DFT results

Ta2Sr3O8 (I4_1/a) / DFT (r2SCAN) / compression modulus 117 GPa
SnTiHf2B4 (P-6m2) / r2SCAN, with independent particles / thin-film extinction coefficient (k) at λ = 248 nm 2.53 / thin-film refractive index (n) at λ = 248 nm 2.21
GaBeBO4 (R-3) / Boltzmann equation in r2SCAN / r2SCAN BTE coherent share of κ_lat at 300 K 4.19 % / anisotropy factor κ_lat(max)/κ_lat(min) at T = 300 K from the BTE with the r2SCAN meta-GGA 1.48 / minimum principal component of κph(300 K) from the BTE at the r²SCAN level 11.81 W/mK / r2SCAN Boltzmann-equation mean phonon linewidth relative to frequency at 300 K 0.71 % / Tr(κL)/3 at 300 K from DFT (r2SCAN) and the Boltzmann transport equation 13.72 W/mK
SnGa4Sb3 (I-42m) / DFT (r2SCAN) / E_f -0.13 eV per atom
Sr3Cd2O5 (R-3m) / DFT (r2SCAN) / ρ 6.17 g cm⁻³ / formation energy with respect to competing phases 23 meV atom⁻¹ / cohesive energy of the solid 4.43 eV per atom
Al12Au17 (I-43m) / DFT (PBEsol) / cell volume per atom 16.5 Å³/atom
Ga2Hg3Ag2S2Cl6 (P-1) / HSEsol (remark: without LO-TO splitting) / maximum zone-center phonon frequency (no LO-TO splitting) 386 cm⁻¹
Sr4Ba2Ge3N4 (Ccce) / DFT (r2SCAN) / ρ 4.49 g cm⁻³ / formation energy with respect to competing phases 57 meV atom⁻¹ / cohesive energy of the solid 3.95 eV per atom / N(EF) 0.26 per eV per atom
ScLaSb2 (R-3m) / DFT (r2SCAN) / cell volume per atom 30.1 Å³/atom
SnAuLi2 (F-43m) / DFT (r2SCAN) / E_f -0.55 eV per atom
CaVO3 (P21/c) / r2SCAN+U / E_f -2.95 eV per atom
WMgO4 (C2/m) / r2SCAN+U / ρ 5.93 g cm⁻³ / formation energy with respect to competing phases 38 meV atom⁻¹ [lab value: WMgO4 (P2/c): density = 6.89 g/cm³]
Zn8Hg9Ca2(11-20) slab (R-3m) / DFT (r2SCAN) (remark: perhaps lowered by a distortion) / surface energy γ 0.46 J m-2
LuTa2N2 (R-3m) / DFT (r2SCAN) / cell volume per atom 13.1 Å³/atom
RhTc8Ge(010) slab (Amm2) / DFT (r2SCAN) / surface energy γ 2.22 J m-2
MgLi2B4 (R-3m) / rev-vdW-DF2 / E_f -0.15 eV per atom
NiKO2 (P-1), temperature: 300 / Boltzmann equation in PET-OMat, on a structure that the potential relaxed and DFT didn't / MLIP-BTE average phonon linewidth normalized by frequency at 300 K 2.42 % / coherence (tunnelling) conductivity normalised to total κL at 300 K (BTE, MLIP force constants) 18.98 % / four-phonon scattering fraction for heat-carrying phonons at 300 K (BTE, MLIP) 8.1 % / mean free path above which phonons carry half of the heat at 300 K (Boltzmann transport, machine-learned potential) 8.3 nm
Cu2TlS2 (I4/mmm) / DFT (r2SCAN) / ρ(300 K) for 8 nm × 8 nm wire from r2SCAN 49.0 uOhm cm
Tl4Si2Te5Se (C2) / r2SCAN+rVV10 / modulus of elasticity in shear 4 GPa / Young modulus 12 GPa
CoTa4Si (P4/mcc) / DFT (r2SCAN) / cell volume per atom 15.8 Å³/atom
TaAuCu2Te4 (P-42m), temperature: 300 / Boltzmann equation in PET-MAD, on a structure that the potential relaxed and DFT didn't / coherence (tunnelling) conductivity normalised to total κL at 300 K (BTE, MLIP force constants) 1.55 % / four-phonon scattering fraction for heat-carrying phonons at 300 K (BTE, MLIP) 14.2 % / mean free path above which phonons carry half of the heat at 300 K (Boltzmann transport, machine-learned potential) 147.0 nm / MLIP lattice thermal conductivity in the a direction at 300 K from the phonon BTE 2.60 W/mK / b-axis lattice thermal conductivity at 300 K (machine-learned interatomic potential, phonon BTE) 2.60 W/mK / lattice thermal conductivity κL in the c direction at 300 K from the phonon BTE with a machine learning interatomic potential 2.64 W/mK
WMo2O6 (Pbcn) / r2SCAN+U / modulus of elasticity in shear 80 GPa / Young modulus 213 GPa
Pd4Ag3Hg (Pmmm), (100) surface / DFT (r2SCAN) / surface energy γ 1.17 J m-2
MnFe6Co2 (C2/m), (311) surface / DFT (r2SCAN) / surface energy γ 2.54 J m-2